First-principles data

[DFT (r2SCAN)] tetragonal Y2IrAgC (P4/mmm, No. 123): resistivity–mean free path product along the worst axis = 22.3 ×10⁻¹⁶ Ω m²
[DFT (r2SCAN)] hexagonal CaPd6Al4 (P-6m2, No. 187): DOS(EF) = 0.29 per eV per atom